{"formula": "hexagonal perovskite Ba₅Ta₄O₁₅", "case": "structure from r2SCAN relaxation", "xc": "HISS", "calculated direct band gap [eV]": 5.22}
{"formula": "Ba3Er2P4S16", "sg": "Pbcn", "case": "on the r2SCAN structure", "xc": "r2SCAN0", "remark": "4f levels left out", "calculated direct band gap [eV]": 4.37}